First-principles data

## interstitial H in amorphous InGaZnO4 (cooled at 3 K/ps), charge -1, with H bonded to In at 1.82 Å, and 2.57 Å from the nearest O
r2SCAN results
remark: a learned potential made the glass; this method's wavenumbers just missed their lab check
highest harmonic vibrational frequency of H: 1430 cm⁻¹
net charge on H by Bader partitioning: -0.44 e

## gas-phase conversion of WCl5 to WCl4I via protonolysis by HI with release of HCl
ωB97X-D3(BJ) results
activation entropy at 298 K and 1 bar relative to the separated reactants on the doublet surface: -146.3 J/(mol K)
zero-point energy correction to the activation enthalpy from separated reactants (doublet pathway): -1.5 kJ mol⁻¹

## gas-phase reaction InMe2(NHiPr) → InMe2(NH2) + propene
transition-state theory on ωB97M-V//PBE0-D3(BJ) results
remark: not checked against measurements
log10 of the first-order rate coefficient at the high-pressure limit, in s⁻¹, at 200 °C: -16.8
log10 of the first-order rate coefficient at the high-pressure limit, in s⁻¹, at 300 °C: -11.5
log10 of the first-order rate coefficient at the high-pressure limit, in s⁻¹, at 400 °C: -7.7

## Si-terminated TaSi2(10-12) surface with one Si atom at 4.2 Å depth replaced by Pt
rev-vdW-DF2 results
remark: this method missed its lab check on pure metals
E_f(Pt_Si) with respect to solid Pt and Si: 0.91 eV

## CH3CH2O adsorbed on Ir(111) precovered with 11.6 F per nm², 1.03 nm² cell
rev-vdW-DF2 results
d_min(O–Ir), adsorbate O to surface Ir: 2.16 Å
r(C–H) within the adsorbate: 1.10 Å
C-C bond length of the adsorbed species: 1.50 Å
r(C–O) within the adsorbate: 1.49 Å

## splitting by F⁻, with water as the solvent, of the Hf–N bond in the Hf(OH)3-NHHf(OH)3 cluster used to model the oxidised surface of a nitride of hafnium, 3 further explicit waters, etchant at 1 mol/L, a path on which the metal first binds the new group
B3LYP-D4/C-PCM results
remark: this method missed its lab check; the metal has fewer neighbors than in many solids, so may react far more easily than its film; the metal may hold too few waters; ωB97M-V's barriers on metals are below measured ones; forms with a further bridge, which can be much lower, were left out
ΔG at 25 °C from the lower to the upper of the two points defining the ωB97M-V barrier: 61.8 kJ mol⁻¹

## bromellite (beryllium monoxide), nickel substitutional on beryllium (Ni_Be), with the pure elements as reservoirs
r2SCAN with HSE06 band edges results
remark: not checked against measurements
energy of defect formation with the Fermi level at the gap centre: 5.40 eV
equilibrium charge state for a mid-gap Fermi level: 0.00 e

## CH3NCH2 on Si-terminated tetragonal MoSi2(112)
detailed balance with unit sticking on r2SCAN+rVV10//rev-vdW-DF2 results
remark: the same calculation in rev-vdW-DF2 missed its lab check on binding energies
log10 of the desorption rate constant in s⁻¹ at 200 °C: -0.8
log10 of the desorption rate constant in s⁻¹ at 300 °C: 2.5
log10 of the desorption rate constant in s⁻¹ at 400 °C: 4.7

## (0001) surface of fluorinated α-Al2O3, 10.2 F atoms/nm², reaction Al* + F* + Hacac(g) → Al(acac)* + HF(g) at a top Al atom (originally bonded to 3 F and 3 O), in a rebuilt form of the surface, 1.37 nm² cell
ωB97M-V//r2SCAN+rVV10 results
remark: not checked against measurements; the starting site has a lower form; the surface has many rebuilt forms, and lower ones may exist
reaction energy ΔE for taking up the ligand: -1.77 eV

## V_Ga + H near the interface of an amorphous Al2O3 film on amorphous InGaZnO4, 2.2 Å into the amorphous InGaZnO4 from interface 1
HSE06 results
remark: one site in one model; the passivant doesn't stay bonded at the defect; its depth differs with its charge; this method missed its lab check
isotropic part of the 17O hyperfine tensor at the atom with the largest spin, charge state -1: -64.1 MHz

## α-cristobalite SiO2(101) with single silanols (one OH per surface Si) at 4.9 per nm², reaction O-HfCl3* + H2O2 → O-HfCl2(OOH)* + HCl (co-reactant's ligand exchange; following O-H* + HfCl4 → O-HfCl3* + HCl; the grafted Hf is bonded to one O and one OH of the surface), 1.63 nm² cell
transition-state theory on HSE06-D3(BJ)//r2SCAN+rVV10 results
remark: r2SCAN+rVV10 missed its lab check on barriers; the products lie above the transition state
log rate (base 10, s⁻¹ per free site) with the gas at 1 Torr as the initial state, at 100 °C: 0.7
log rate (base 10, s⁻¹ per free site) with the gas at 1 Torr as the initial state, at 200 °C: 0.6
log rate (base 10, s⁻¹ per free site) with the gas at 1 Torr as the initial state, at 300 °C: 0.5
log rate (base 10, s⁻¹ per free site) with the gas at 1 Torr as the initial state, at 400 °C: 0.4
log10[k(100 °C)/s⁻¹], starting from the adsorbed state: 1.6
log10[k(200 °C)/s⁻¹], starting from the adsorbed state: 3.7

## Ge on Sn's site in free-standing monolayer 1T-SnSe2
dielectric-dependent range-separated hybrid r2SCAN results
remark: a further charge may be stable
thermodynamically stable charge state with the Fermi level at mid-gap: 0.00 e
most positive thermodynamically stable charge: 2 e
lower end of the range of stable charges: -1 e

## the transition state in the aqueous oxidation of the Al-Sb bond of Al(OH)2(H2O)-SbH2 (a cluster model of AlSb) by Br2, 3 further explicit waters, etchant at 1 mol/L, one-step oxidation; at this point: Sb-Br forms, Al-Sb breaks and Br-Br breaks
ωB97M-V/SMD//B3LYP-D4 results
Wiberg bond order between the central Al and the leaving Sb: 0.27
IAO-derived charge of the aluminum center: 1.47 e
IAO charge on the leaving Sb: -0.47 e

## gaseous RuCpCl(CO)⁺, doublet, cation of: carbonylchloro(cyclopentadienyl)ruthenium
ωB97X-D3(BJ) results
charge on the Ru atom from Hirshfeld population analysis (HPA): 0.47 e
net Hirshfeld charge on the C₅H₅ ligand: 0.46 e
charge on the Cl atom from Hirshfeld population analysis (HPA): -0.11 e
net Hirshfeld charge on coordinated CO: 0.18 e
Hirshfeld spin population ρ_spin(Ru): 0.71
Hirshfeld spin population on the Cp ligand: 0.03

## gas-phase electron-impact dissociative ionization e + AlCl2(OSiH3) → AlCl(OSiH3)⁺ + Cl + 2e
ωB97M-V//ωB97X-D3(BJ) results
remark: not checked against measurements
0 K thermochemical limit for the reaction: 12.43 eV

## a-HfAl2O5, reaction Al-O + H2O → Al-OH + H-O of one molecule with one Al-O bond, at one 1.96 Å bond picked as typical, with the attacked Al bonded to 6 O, and the leaving O to 4 Al at angles of 92°, 102° and 166° to the bond
r2SCAN+rVV10 results
remark: this method missed its lab check on reaction energies; a learned potential made the glass; other bonds change too; the search is unsure in glasses with a metal; the molecule falls apart with no barrier
ΔE_rxn (vs. free molecule + empty glass, negative = favourable): 0.40 eV

## surface-bound NH3 on silicon-terminated NbSi2(10-12)
r2SCAN+rVV10//rev-vdW-DF2 results
remark: the same calculation in rev-vdW-DF2 missed its lab check
surface binding energy of the adsorbate, Eb (negative if bound): -0.98 eV

## rutile TiO2 supercell (8 formula units) containing 2 interstitial Li plus 2 In substituting for Ti, lowest arrangement found, stress-free, space group C2, the ideal rutile cell's axes a ≤ b, single domain at 0 K and fixed strain
PBEsol results
remark: the same calculation in r2SCAN+rVV10 missed its lab check; the cell is polar, so this may be a frozen ferroelectric's response; undoped rutile TiO2 comes out much too soft
c-axis relative permittivity between −1 and +1 MV/cm: 97.2
electric polarisation induced by a 1 MV/cm field in the less polarisable sense of the c axis: 7.76 μC/cm2
charged energy density at 1 MV/cm along c, in the less polarisable sense: 3.75 J/cm³
induced dipole moment per unit volume at 1 MV/cm along +c or −c, whichever is dielectrically softer: 9.27 μC/cm2
energy stored per unit volume at 1 MV/cm with the field along c in the more easily polarised sense: 4.76 J/cm³

## otherwise clean Si(001)-(2×1) surface, reaction SiH2* → SiH* + H* (decomposition of an adsorbed fragment; the group's H moves to a surface Si atom that is bonded to its site) bridging neighbouring atoms of two dimers in one row (Ge and Ge), 2.36 nm² cell
rev-vdW-DF2//r2SCAN+rVV10 results
remark: not checked against measurements; a state with two lone dangling bonds may have a lower, spin-polarized form
energy of reaction: -0.05 eV

## isolated Pt⁰–Pt⁰ atom pair, lowest electronic state found, head-on collision, by centre-of-mass energy
scalar-relativistic r2SCAN results
remark: not checked against measurements
turning-point distance for a collision energy of 300 eV: 1.018 Å
turning-point distance for a collision energy of 1000 eV: 0.783 Å
turning-point distance for a collision energy of 3000 eV: 0.591 Å

## beta-gallium sesquioxide [C2/m], gallium-site vacancy (V_Ga), on the Ga site with 4 O neighbours at a mean 1.84 Å, net spin 2 μB at charge +1 and 1 μB at charge 0
r2SCAN results
remark: the same atoms are lower as another defect; one charge is never the lowest (negative U); the spin is unsure; such values missed their lab check
effective phonon energy ħΩ in charge state +1, along the +1/0 configuration coordinate: 29 meV
relaxation energy in charge state 0, from the equilibrium geometry of charge state +1: 0.99 eV
S (q = 0, from the q = +1 geometry): 26
effective phonon energy ħΩ in charge state 0, along the +1/0 configuration coordinate: 32 meV
PL band width W(0 K) for electron capture by the +1 state: 0.44 eV

## amorphous In-Ga-Zn oxide (In:Ga:Zn = 1:1:4), Zn atom (bonded to 4 O at 1.93 to 2.04 Å), defect-free, quenched sample 1
r2SCAN results
remark: such values missed their lab check; a learned potential made the glass
zinc-67 quadrupolar coupling C_Q: 15.3 MHz
asymmetry parameter of the nuclear quadrupole interaction: 0.67

## gas-phase dissociative electron attachment e⁻ + ZrCl3(StBu) → ZrCl2(StBu)⁻ (rearranged) + Cl
B2GP-PLYP-D3(BJ)//ωB97X-D3(BJ) results
remark: not checked against measurements; a ground state's spin is unsure
0 K thermochemical limit for the reaction: 3.77 eV

## reaction Rh(C2H4)2Cp(g) + 9 O2(g) → Rh(s) + 9 CO2(g) + 13/2 H2(g)
ωB97M-V with measured sublimation enthalpies results
remark: this method missed its lab check
reaction enthalpy ΔH at T = 298 K: -38.38 eV

## Ge(100)-(2×1) surface made up of H–Ge–Ge–OH dimers with all OH groups on one side of the row, band of the antisymmetric deformation of CH3 bonded to N (12 modes per cell) at the reacting site after the step O-H* + Hf(NMe2)4 → O-Hf(NMe2)3* + HNMe2, 1.3 nm² cell
r2SCAN+rVV10 results
remark: the product may have lower forms
minimum harmonic wavenumber among the band's modes: 1441 cm⁻¹
highest harmonic frequency in the band: 1508 cm⁻¹
harmonic IR band position for out-of-plane polarization: 1485 cm⁻¹
harmonic frequency for in-plane polarization: 1479 cm⁻¹

## Y3Tl5 [Cmcm], r2SCAN structure, axes b < a < c
LAK + Boltzmann transport with a constant mean free path results
remark: the same calculation in r2SCAN missed its lab check; a component's sign depends on the scattering that is assumed
295 K ordinary Hall coeff. (low field, B along a, − for electrons, + for holes): 1.38 ×10⁻¹⁰ m³/C
low-field Hall coefficient R0 for H ∥ b at T = 295 K: -6.79 ×10⁻¹⁰ m³/C
ordinary Hall coefficient R0 in the low-field limit (T = 295 K, H ∥ c, negative for electrons): -3.70 ×10⁻¹⁰ m³/C
direction-averaged initial slope dρ_H/dB of the ordinary Hall resistivity at 295 K (negative if electron-like): -3.04 ×10⁻¹⁰ m³/C

## gas-phase adduct of MoOF4 with CH3OH preceding protonolysis to MoO(CH3O)F3 and HF, singlet
ωB97X-D3(BJ) results
Mo-F internuclear distance for the bond broken in going from reactants to products: 1.86 Å
MBO(Mo–F) for the bond broken during the reaction: 0.87
H-O internuclear distance for the bond broken in going from reactants to products: 0.97 Å
MBO(H–O) for the bond broken during the reaction: 0.95
r_Mo–O (bond formed during the reaction): 2.37 Å
MBO of the Mo–O bond that forms in the reaction: 0.28

## Ni(Me-amd)2 adsorbed on Ni-terminated δ-Ni2Si(100) (axes b < a < c), Me-amd: N,N'-dimethylacetamidinate
optB88-vdW//rev-vdW-DF2 results
remark: the same calculation in rev-vdW-DF2 missed its lab check on binding energies
ΔG_ads (harmonic approximation, 200 °C, 10 Pa): -2.64 eV
ΔG_ads (harmonic approximation, 300 °C, 10 Pa): -2.28 eV
ΔG_ads (harmonic approximation, 400 °C, 10 Pa): -1.93 eV

## GaN(0001), with three Cl for every four top Ga atoms, etch step *GaCl + *N + HF(g) + HF(g) → *GaCl-F + *N-H + HF(g) (HF splitting its H-F bond over GaCl and N, with a second HF as the proton's relay), at a site where one N atom starts bonded to Ga at 1.93, Ga at 1.94, Ga at 1.95, Ga at 1.98 Å, 1.05 nm² cell
rev-vdW-DF2//r2SCAN+rVV10 results
remark: not checked against measurements; other bonds change too; the polar slab has an unscreened field
E_coads of both molecules before reaction (negative if bound): -0.72 eV
overall reaction energy at the most favorable site found, separated reactants to separated products: 0.63 eV

## gas-phase reaction RuBr2 → RuBr + Br
r2SCAN-D4//PBE0-D3(BJ) results
remark: not checked against measurements; spin-orbit coupling is treated only roughly
bond dissociation energy at 298 K (as an enthalpy): 362.0 kJ mol⁻¹

## the reaction Ti(HN(CH3)2)(N(CH3)2)(NH2)* → Ti(N(CH3)2)(NH2)* + HN(CH3)2* on N/Ti-terminated TiN(100)
r2SCAN+rVV10//rev-vdW-DF2 results
remark: this method puts whole depositions too far uphill
reaction energy at infinite separation of the adsorbed species: -0.06 eV

## gas-phase reaction C6H5NH2 + cyclo[CH2SiH2CH2SiH2] → C6H5NHSiH2CH2SiH2CH3, second reactant: a molecular model of a carbosilane ring of two Si; surface modeled: a low-k organosilicate
PW6B95-D3(BJ)//ωB97X-D3(BJ) results
remark: not checked against measurements
ΔH of reaction at 298 K: -135.2 kJ mol⁻¹